An O atom (bonded to 2 In and 1 Zn; 3.27 Å from the defect) at interstitial H (charge +1; as a hydroxyl; nearest metals Zn at 2.4 Å, In at 2.4 Å, In at 2.7 Å, In at 2.8 Å and In at 3.0 Å) in amorphous In-Ga-Zn oxide (In:Ga:Zn = 4:2:3) was studied in HSE06 on r2SCAN geometries (remark: such values missed their lab check; a learned potential made the glass), where its oxygen-17 quadrupolar coupling C_Q equals 5.14 MHz.
A Ga atom (neighbours O at 1.88, 1.89, 1.90 and 2.10 Å; nearest metal Ga at 2.74 Å; 1.93 Å from the defect) with the most spin in its sphere at an O vacancy (charge +1; the missing O was bonded to 3 Ga and 1 Zn; nearest metals Ga at 1.6 Å, Ga at 1.9 Å, Zn at 2.6 Å, Ga at 2.8 Å and Ga at 3.6 Å) in Ga-Zn-O in the amorphous phase (Ga:Zn at. ratio 5:1) was studied in DFT-r2SCAN (remark: not checked against measurements; a learned potential made the glass; this method's Ga and In couplings were 30 to 70% too small in two measured radicals; the isotropic part lacks core polarization; this form is never the stable one in HSE06), where its ⁶⁹Ga isotropic hyperfine coupling constant equals 995 MHz, its smallest-magnitude principal component of the ⁶⁹Ga HFC tensor equals 940 MHz, its principal ⁶⁹Ga hyperfine coupling constant of intermediate magnitude equals 943 MHz and its principal value of A(⁶⁹Ga) with the largest magnitude equals 1101 MHz.
[Ti(OH)4(H2O)2](aq) + C6H6O ⇌ [Ti(C6H5O)(OH)3(H2O)](aq) + 2 H2O (ligand, in any protonation state: phenolate) was studied in PBE0-D3(BJ)/SMD//B3LYP-D4 with 12 explicit outer waters (remark: not checked against measurements, and ωB97M-V/SMD's mean absolute error on binding constants is 1.8 log units), where its log10 equilibrium constant (25 °C) equals 4.4.
Within transition-state theory on r2SCAN+rVV10, WCl5 adsorbed on a full inhibitor layer of acetic acid (bound by AcOH + NH2* → C2H3O2* + NH3; 4.3 per nm²) on amorphous Si3N4 with 4.3 NH2 and 4.3 NH per nm² (1.16 nm² cell) (remark: not checked against measurements; one patch of a glass that a learned potential made; the slab has a lower form; with estimated vibrations) is found to have an activation energy of non-dissociative desorption at 400 °C (Arrhenius) of 0.95 eV, a log10 A (s⁻¹), molecular desorption, 400 °C of 17.5, a decadic logarithm of the molecular desorption rate constant in s⁻¹ at 250 °C of 8.3, a decadic logarithm of the molecular desorption rate constant in s⁻¹ at 400 °C of 10.4 and a decadic logarithm of the molecular desorption rate constant in s⁻¹ at 550 °C of 11.7.
Within ωB97X-D3(BJ), gaseous Pt(OH) (name: hydroxoplatinum) is found to have a Hirshfeld charge on Pt of 0.16 e, a charge on the hydroxy group from Hirshfeld population analysis of -0.16 e, a Pt Hirshfeld spin population of 0.81 and a Hirshfeld spin on the coordinated OH group of 0.19.
the 4H polytype of SiC (P6₃mc) in which aluminum occupies 1.56% of the silicon sites (7.6×10²⁰ dopants per cm³) (periodic array of neutral dopants, site beside 4 C (hexagonal), at the undoped r2SCAN lattice, site symmetry 3m) was studied in DFT-r2SCAN (remark: not checked against measurements; another form is close in energy, and other methods may prefer it), where its eigenstrain along the c axis equals 0.126 %, its relative change in lattice parameter perpendicular to c at zero stress equals 0.070 %, its lattice strain Δa/a0 normalised by the number of dopant atoms per unit volume equals 1.17 Å3 and its theoretical band gap change due to dopant-induced lattice strain alone equals -0.003 eV.
An O atom (bonded to 3 In and 1 Zn; 3.75 Å from the defect) at interstitial H (charge -1; as a hydroxyl; nearest metals Zn at 2.6 Å, Zn at 2.7 Å, Zn at 2.8 Å, In at 2.9 Å and In at 3.3 Å) in amorphous InGaZnO4 (cooled at 270 K/ps) was studied in HSE06 on r2SCAN geometries (remark: such values missed their lab check; a learned potential made the glass; metals trap two of the electrons, and in HSE06 such forms are almost never as stable as charge +1; includes a lasting rearrangement of the glass; the sign means little, as η is near 1), where its oxygen-17 quadrupolar coupling C_Q equals 2.14 MHz.
Within ωB97M-V/SMD//B3LYP-D4 with no outer waters, aqueous [Cd(OH)4]²⁻ (tetrahedral, singlet) (remark: a structure keeps a stray imaginary mode) is found to have a minimum Cd–OH Wiberg bond order of 0.18 and a greatest Wiberg bond index from Cd to a hydroxido ligand of 0.19.
Within DD-RSH-CAM, interstitial B in CuAu-ordered GaAlAs2 (space group P-4m2) (an ordered alloy) (remark: a lower state may be missing; this method missed its lab check) is found to have an E(+/-) - E_VBM of 1.35 eV and an E_CBM - E(+/-) of 0.68 eV.
Cu on W's site in WC (space group P-6m2) was studied in DFT-r2SCAN (remark: not checked against measurements), where its defect formation energy of dissolved Cu, chemical potentials fixed by bulk Cu and bulk W equals 4.64 eV.
near-interface oxygen vacancy in a-HfO2/a-Al2O3 (0.9 Å into the amorphous Al2O3 from interface 1, total charge +2, reaction: H in the O vacancy + H on a nearby anion → the vacancy + H2) was studied in r2SCAN + harmonic transition-state theory (remark: one path at one site in one model; only H's modes are counted, with one too many at the saddle; no tunnelling; not checked against measurements), where its hydrogen/deuterium rate ratio of the back reaction at 125 °C equals 0.9 and its hydrogen/deuterium rate ratio of the back reaction at 400 °C equals 1.1.
The ligand transfer F* + AlCl(CH3)2 → CH3* + AlFCl(CH3), which hands CH3 to a top Ga atom (originally bonded to 3 F and 2 O; already with 1 CH3 in place of as many F) on F-terminated β-Ga2O3(010) (11.6 F/nm²) (in-plane supercell area: 1.37 nm2) was studied in r2SCAN+rVV10 (remark: this method missed its lab check on barriers; a higher saddle may lie on the way; a lower path may exist; the barrier may be largely the molecule's release from another site; the surface is metastable, as it has a lower form), where its activation energy Ea, referenced to the adsorbed state equals 2.00 eV, its transition state energy with respect to the separated reactants equals -0.20 eV and its activation energy of the reverse reaction, measured from the adsorbed products equals 0.57 eV.
Within HSE06 on r2SCAN+rVV10 geometries, zinc blende AlN co-doped with 12.5% Zn and 4.17% Mo on the cation sites (no applied stress, one SQS realization with cell contents Al40Zn6Mo2N48) (remark: not checked against measurements) is found to have an energy above the wurtzite phase of 32.4 meV per formula unit.
Within ωB97X-D3(BJ), the gas-phase addition VOCl3 + H2 → VH(OH)Cl3 is found to have a net charge on the V atom in reactant 1 by Hirshfeld partitioning of 0.45 e, a second-reactant H-H bond length for the bond that reacts of 0.76 Å and a bond order (Mayer) of the second reactant's H-H bond involved in the reaction of 1.00.
Within LDA on r2SCAN+rVV10 geometries, a vacancy on the O sublattice at the 180° ferroelectric domain wall on (010) in polar orthorhombic (Pca2₁) HfO2 (with the tetragonal pattern reversed and the polar layers in register, which is locally Pbca, charge +2, defect at (0.25, 0.25, 0.25) of the non-polar parent's cell, 4-fold O site, one defect per 53 Å² of wall, wall moving with oxygen staying in its cation tetrahedron) (remark: not checked against measurements; a lower path may be missing; a lower form on the path isn't counted; a well on the path isn't counted; uncorrected for its images' field, which can attract the wall) is found to have an energy barrier for the DW to step through the point defect, easy direction of motion of 1.189 eV and an Eb (wall step through the defect, harder direction) of 1.250 eV.
Within scalar-relativistic r2SCAN, an isolated pair of neutral Cs and Ir atoms (lowest electronic state found, the interaction energy over the bare nuclei's repulsion) (remark: not checked against measurements; lacks spin-orbit coupling, which matters here) is found to have a screening function of the repulsive pair potential at 1.2 Å of 0.00262, a screening function of the repulsive pair potential at 1.3 Å of 0.00179, a screening function of the repulsive pair potential at 1.4 Å of 0.00121, a screening function of the repulsive pair potential at 1.5 Å of 0.000802, a screening function of the repulsive pair potential at 1.6 Å of 0.000514 and a screening function of the repulsive pair potential at 1.8 Å of 0.000173.
Within harmonic transition-state theory on rev-vdW-DF2, the surface step SiH2OC(CH3)(CHC(CH3)(O))* → SiHOC(CH3)(CHC(CH3)(O))* + H* on the Ru(10-11) surface (remark: this method missed its lab check on barriers; no saddle, as the path falls straight to the products; a reactant or product has no intact minimum; further bonds break past the saddle) is found to have a common logarithm of the rate constant of the back reaction in s⁻¹ per site, at 300 °C and unit coverages of 13.1.
Niobium at an interstitial site in diamond cubic silicon (space group Fd-3m, #227) (total magnetic moment 3 μB for q = +2 and 2 μB for q = +1) was studied in HISS (remark: such values missed their lab check), where its photoluminescence linewidth at 0 K for recombination of a conduction-band electron with the defect in charge state +2 equals 0.12 eV and its spectral width of the emission at T = 0 K (h⁺ capture, initial q = +1) equals 0.12 eV.
Ti(C6H5O7)(OH)3²⁻ (aq) (octahedral, singlet, ligand bound by 1 alcohol O and 2 carboxyl O, protonated at carboxyl O; ligand, in any protonation state: citrate) was studied in B3LYP-D4/C-PCM with 12 explicit outer waters, where its mean bond length from Ti to the ligand's alcohol O equals 1.983 Å, its average distance from titanium to the coordinated carboxyl oxygen equals 2.125 Å, its average Ti–O distance to the hydroxo ligands equals 1.877 Å, its number of solute–outer water hydrogen bonds with the solute as donor equals 3 and its number of hydrogen bonds accepted from outer-sphere water molecules equals 10.
Within LC-ωPBE-D3(BJ)/SMD//B3LYP-D4, the aqueous oxidation of the Ga-Sb bond of GaCl2(H2O)-SbH2 (a cluster model of GaSb) by H2O2 (3 further explicit waters, etchant at 1 mol/L, multistep oxidation) (remark: this method missed its lab check; B3LYP-D4 and ωB97M-V disagree, so the saddle may be misplaced; the metal has fewer neighbors than in many solids, so may react far more easily than its film; the metal may hold too few waters; ωB97M-V's barriers on metals are below measured ones) is found to have a Δ‡G at 25 °C (greatest increase from the reactants or any preceding local minimum) of 125.0 kJ mol⁻¹ and a common logarithm of the transition-state theory (TST) rate per bond per second in 1 molar etchant at 25 °C of -9.1.
The reaction Si-CH3 + HF → Si-F + CH4 of one molecule with one Si-CH3 bond in Si27C18O45H54 supercell representing low-k OSG (SiCOH) with 2 terminal methyls per 3 Si (at the saddle point for one representative bond, initial d(Si–C) = 1.84 Å, attacked Si bound to 3 O + 1 C, leaving C to 3 H + 1 Si, initial angles to the bond at C = 110°, 111°, 111°) was studied in r2SCAN+rVV10 (remark: the glass is a bond-switching model), where its partial-Hessian imaginary frequency (remaining host atoms fixed) equals 716 cm-1, its Si–C distance (attacked atom to leaving atom) equals 2.11 Å, its Si···F separation of the attacked centre and the guest molecule's F equals 1.95 Å, its distance between the F of the molecule and the transferred H equals 1.23 Å and its leaving C–transferred H separation equals 1.30 Å.
Within DFT-r2SCAN, diffusion of the P_Si-V_Si complex in 4H-silicon carbide (path: the lowest for long-range travel within one plane, charge -2) (remark: a rival form or path lies close; the supercell may bias an open shell's anisotropy; not checked against measurements) is found to have a lowest principal value of the elastic dipole difference, saddle point minus orientation-averaged ground state (positive = expansive) of -12.5 eV, an intermediate principal value of the saddle-point elastic dipole tensor relative to the orientation-averaged ground state (positive = expansive) of -0.4 eV and a largest principal value of the saddle-point elastic dipole tensor relative to the orientationally averaged ground-state dipole tensor (positive for lattice expansion) of 10.6 eV.
Within r2SCAN+rVV10, substrate-free 1L 2H-WS2 containing an intralayer N interstitial is found to have a lowest-energy charge state for a mid-gap Fermi level of 0.00 e.
Within a collision-limit estimate on r2SCAN-D4//PBE0-D3(BJ), the gas-phase reaction AlMe2(OMe) → AlMe(OMe) + Me (remark: not checked against measurements) is found to have an upper-bound log10 k(p→∞) at 200 °C, with k in s⁻¹ of -17.3, an upper-bound log10 k(p→∞) at 300 °C, with k in s⁻¹ of -11.2 and an upper-bound log10 k(p→∞) at 400 °C, with k in s⁻¹ of -6.9.
the reaction 3 Al3Ti(s) + Ti(N(CH3)2)2Cl2(g) → 2/3 AlCl3(s) + 2 AlN(s) + 4 TiC(s) + 19/3 Al(s) + 6 H2(g) was studied in optB88-vdW//rev-vdW-DF2 (remark: this method missed its lab check, putting depositions too far uphill), where its ΔE_rxn (electronic) equals -6.76 eV, its ΔrG at 200 °C, pi = 1 bar for every gas equals -10.32 eV, its ΔrG at 300 °C, pi = 1 bar for every gas equals -10.78 eV and its ΔrG at 400 °C, pi = 1 bar for every gas equals -11.26 eV.
an unsupported 3-cation-layer ZrO2 (201) slab cleaved from the antipolar Pbca phase (Miller indices referred to a 10.1 × 5.3 × 5.1 Å cell, clean surface) was studied in r2SCAN+rVV10 (remark: not checked against measurements; the film left that phase as it relaxed, and what it became depends on the search), where its cation Bader charge averaged over cation layer 1 on both sides (layer 1 = outermost) equals 2.60 e and its cation Bader charge averaged over cation layer 2 on both sides (layer 1 = outermost) equals 2.65 e.
wurtzite-structure AlN containing 25 at.% magnesium and 12.5 at.% vanadium relative to total cations (zero stress, one Al30Mg12V6N48 special quasirandom structure (SQS), single-domain) was studied in DFT-HSE06 (remark: the same calculation in r2SCAN+rVV10 missed its lab check), where its d33 equals 9.5 pm/V, its d31 equals -3.5 pm/V, its d15 equals -2.0 pm/V and its film piezoelectric modulus d33,f under substrate clamping, along c equals 6.39 pm/V.
Within binary-encounter-Bethe (BEB) theory on Hartree-Fock orbitals with an ωB97M-V threshold, gaseous IrCl(NH2) (name: amidochloroiridium) (remark: not checked against measurements; Hartree-Fock's electronic state may differ from DFT's; a ground state's spin is unsure) is found to have a total electron-impact ionization cross section at 70 eV of 11.5 Å², a total electron-impact ionization cross section at 100 eV of 11.2 Å², a total electron-impact ionization cross section at 200 eV of 8.99 Å², a total electron-impact ionization cross section at 500 eV of 5.33 Å² and a total electron-impact ionization cross section at 1000 eV of 3.24 Å².
Within HSE06-D3(BJ)//r2SCAN+rVV10, the reaction O-H* + Ru(EtCp)(dmpd) → O-Ru(EtCp)* + Hdmpd (Ru(EtCp)(dmpd) = (2,4-dimethylpentadienyl)(ethylcyclopentadienyl)ruthenium) at a full inhibitor layer of acetic acid (bound by AcOH + OH* → C2H3O2* + H2O; 3.4 per nm²) on a-SiO2 with an OH site density of 4.1 sites/nm² (1.45 nm² periodic slab model) (remark: not checked against measurements; from a constrained structure, not a true saddle; one patch of a glass that a learned potential made; the slab has a lower form) is found to have an ETS relative to the separated reactants of 1.18 eV and a TS energy on the inhibited surface relative to that on the uninhibited surface, each at its best site of 1.74 eV.
Within r2SCAN ΔSCF on r2SCAN+rVV10 geometries, an N atom (in C8H23N4Ti; bonded to 2 C and Ti, and to W of the surface; one of 3 alike) of reacted Ti(NMe2)4 (split into C8H23N4Ti (on W) and H (on W)) on uncovered (110) face of tungsten (surface coverage 0.88 nm⁻²) (remark: not checked against measurements; other products may be lower) is found to have a Fermi-referenced N 1s BE plus the adsorbate-free surface's work function, minus the 1s BE of nitrogen bonded to 2 C and Ti in gas-phase TDMAT of 0.91 eV, an initial-state part of the N 1s shift (relative to N bonded to 2 C and Ti in gaseous Ti(NMe2)4, after adding the adsorbate-free surface's work function) of 3.24 eV and a final-state (screening) part of the N 1s shift (relative to N bonded to 2 C and Ti in gaseous Ti(NMe2)4, after adding the adsorbate-free surface's work function) of -2.33 eV.
the gas-phase dissociative ionization e⁻ + AsHMe2 → AsHMe⁺ + CH3 + 2 e⁻ was studied in ωB97M-V//ωB97X-D3(BJ) (remark: not checked against measurements), where its Eth (thermochemical, 0 K) equals 11.13 eV.
Within r2SCAN+rVV10, MgCp2 adsorbed on bare CoSi2(111), ending in a Si-Co-Si trilayer (coverage 0.91 per nm², intact) (remark: partly dissociated, with a bond stretched by over 18%) is found to have a largest adsorption-induced change in C-H bond length of 0.098 Å and a largest change in carbon-carbon bond length on adsorption of 0.052 Å.